Simulation summary

amorphous SiO$_2$ surface bearing 4.1 OH groups per nm², MoCl5 adsorbed on a full inhibitor layer of methanesulfonic acid (bound by MeSO3H + OH* → CH3SO3* + H2O; 3.4 per nm²), less one molecule per cell,, 1.45 nm² surface unit cell by transition-state theory on HSE06-D3(BJ)//r2SCAN+rVV10 (remark: not checked against measurements; one patch of a glass that a learned potential made; the slab has a lower form; with estimated vibrations) -> Arrhenius E$_a$ for molecular desorption at 400 °C 0.98 eV, 250 °C rate constant for desorption as the intact molecule, as log10(k/s⁻¹) 8.7, 400 °C rate constant for desorption as the intact molecule, as log10(k/s⁻¹) 10.9, 550 °C rate constant for desorption as the intact molecule, as log10(k/s⁻¹) 12.2